Simulation summary

| crystal | symmetry | case | functional | remark | mean electron mass [m_e] | experiment |
|---|---|---|---|---|---|---|
| rutile SnO$_2$ | P4$_2$/mnm | -1.5% (100) biaxial strain | DFT-r2SCAN | - | 0.23 | unstrained SnO2 (P42/mnm): electron mass 0.3 m_e (density-of-states) |
| RbCrTeO$_6$ | P312 | at 5 gigapascals | mTASK | - | 3.66 | - |
| KYbSe$_2$ | P6$_3$/mmc | - | mTASK | - | 0.58 | - |
| Ca$_2$CdPSb | Cmc2$_1$ | uniaxial strain ε = -0.5% along [100] | DFT-r2SCAN | doubtful | 0.31 | - |
| Li$_3$NbO$_4$ | I$\bar{4}$2m | at the lattice parameters of Li$_3$VO$_4$ | DFT-r2SCAN | - | 2.93 | - |
| UBi$_2$O$_6$ | P$\bar{3}$m1 | - | PBEsol+SOC | doubtful | 6.17 | - |
| ordered CaZn$_2$S$_{2.5}$Te$_{0.5}$ | P3 | - | GLLB-SC | - | 0.20 | - |
| C$_{16}$H$_{22}$O$_8$ | P$\bar{1}$ | at 1 gigapascals | DFT-r2SCAN | doubtful | 8.87 | - |